NaCu3O2 (R-3m); r2SCAN+U; theoretical density 4.70 g/cc; E_hull (compound itself excluded from the hull) 84 meV/atom
majindeite (Mg₂Mo₃O₈), (0001)-oriented surface; r²SCAN (remark: may be polar); surface energy per unit area 1.33 J/m2
Ba₄AgHgGeAs(201) surface (P4/mmm, #123); r2SCAN+rVV10; surface energy per unit area 0.65 J/m2
Na2MgMnF6 (P21/c); r2SCAN+U (remark: the magnetic order is undecided); total magnetic moment per atom 0.50 μB/atom
TiMoRe₂ (Fm3̄m, #225), wavelength: 633, thickness: 10; PBEsol; CIELAB yellow-blue coordinate b* 0.0; chroma in the L*a*b* color space 1; flat-surface absorptance averaged over the solar spectrum 35 %; light transmittance τv of a layer of thickness 10 nm under daylight illumination 15 %; hyperbolic bandwidth 0.00 eV; reflectance contrast between polarisations at 633 nm 0 points
Ir₈Pt₈BeSi₇ (F4̄3m, #216); r²SCAN; incompressibility 255 GPa
GeSi (P3̄m1, #164); r²SCAN; theoretical density 3.90 g/cc; E_hull (compound itself excluded from the hull) 13 meV/atom; cohesive energy 4.26 eV/atom
SbAsTe₂Se(011̄2) surface (P3m1, #156); r2SCAN+rVV10; surface energy per unit area 0.35 J/m2
Rh₈ZnGeSi₂(001) surface (Pm, #6); r²SCAN; surface energy per unit area 1.95 J/m2
Fe₃Rh(112) surface (I4/mmm, #139); r²SCAN; work function φ 4.83 eV
V₂O₅ (divanadium pentoxide) (Cc, #9); r²SCAN; electronic contribution to the dielectric constant from r2SCAN 5.34 [experimental value: V2O5 (Pmmn): electronic permittivity 4]
BeAl₅C₂N₃ (R3m, #160); r2SCAN+rVV10; calculated Eg (direct) 2.98 eV
LiScTiB6 (P6mm); r²SCAN; incompressibility 149 GPa
GdW2O6N (Pa-3); HSE06, on the structure from r2SCAN, of the electrons alone, at long wavelengths; refr. index 1.691; birefringence Δn 0.000
Mg₄ZnGe₄Te₉ (R3m, #160); r2SCANh; total magnetic moment per atom 0.00 μB/atom
Sr₂CaTi₃Pd₆Sb₆ (P3m1, #156); r²SCAN (remark: without scattering by electrons); κph,a (300 K, r2SCAN BTE) 3.98 W/m·K; κL along b at 300 K (r2SCAN, phonon BTE) 3.98 W/m·K; lattice thermal conductivity along [001] at 300 K obtained by solving the BTE with r2SCAN force constants 1.56 W/m·K; isotope-pure κph at T = 300 K, averaged over directions (BTE, r2SCAN) 3.21 W/m·K; largest eigenvalue of κ_lat (r2SCAN, phonon BTE, T = 300 K) 3.98 W/m·K